Simulation summary

Compound  Symmetry  Case  Theory  Lowest zone-centre optic mode frequency (negative when imaginary) [cm⁻¹]
hexagonal BN  #187  (0001) in-plane biaxial strain of -1.6%  rev-vdW-DF2  48.21
orthorhombic LiC  #71  biaxially strained by +4.5% in the (001) plane, cell otherwise fixed  GGA-PBEsol  273.2
monoclinic AlNbO$_4$  #14  -  SevenNet-0 (machine-learned potential)  -199.0
CdCN2  R-3m  -  r²SCAN  197.2
ordered W$_{0.5}$Mo$_{0.5}$Se$_2$  -  two-dimensional structure, uniaxial strain ε$_{yy}$ = +2.25%, y in-plane and ⊥ shortest lattice vector  GGA-PBE  96.34
cubic Ca$_2$TiPbO$_6$  #225  -  MACE-MPA-0 (machine-learned potential)  -235.7
tetragonal K$_2$BiNbO$_6$  #123  -  SevenNet-0 (machine-learned potential)  -277.6
fluorite-type PtAl$_2$  #225  biaxially strained by +2% in the (001) plane, cell otherwise fixed  GGA-PBEsol  219.7
α-Ti  -  (0001) in-plane biaxial strain of -1%  GFN1-xTB (tight binding)  150.6
trigonal AlBN$_2$  #156  +2.4% strain applied along the [0001] axis  CHGNet 0.3.0 (machine-learned potential)  103.0
wurtzite InSb  -  (11$\bar{2}$0) in-plane biaxial strain of +1.2%  PET-OMAD-S+D3(BJ) (machine-learned potential)  28.24
trigonal YSc$_2$N$_3$  #164  -  PET-OMAD-S+D3(BJ) (machine-learned potential)  159.7
hexagonal Rb$_2$Se  #194  under 0.5 GPa pressure  PET-OMAD-S (machine-learned potential)  48.44
hexagonal ZrN  #194  +0.5% strain applied along the [0001] axis  GGA-PBEsol  178.0
WS2  -  sheet, -1% biaxial strain in its plane  GFN1-xTB (tight binding)  311.6
orthorhombic CaPbZr$_2$O$_6$  #38  -  SevenNet-0 (machine-learned potential)  47.73
tetragonal SiO$_2$  #141  -  SevenNet-0 (machine-learned potential)  301.5
Mg4Ta2Se9  P-3c1  -  MACE-MPA-0 (machine-learned potential)  27.22
cubic HfSiO$_4$  #216  -  SevenNet-l3i5 (machine-learned potential)  39.34
trigonal ordered In$_{0.25}$Ga$_{0.75}$Se$_{0.5}$S$_{0.5}$  #156  -  PET-OMAD-S+D3(BJ) (machine-learned potential)  23.18
ordered In$_{0.75}$Ga$_{0.25}$Se$_{0.75}$S$_{0.25}$  -  two-dimensional structure, under an in-plane biaxial strain of +1.5%  r²SCAN  43.86
tetragonal Ba$_2$TaSnO$_6$  #123  -  SevenNet-l3i5 (machine-learned potential)  78.12
In2AsSb  P3m1  +1% biaxial strain in the (0001) plane  SevenNet-l3i5 (machine-learned potential)  39.25
rhombohedral ordered Si$_{0.5}$Ge$_{0.5}$  #166  (10$\bar{1}$0) in-plane biaxial strain of +3%  GGA-PBE  88.89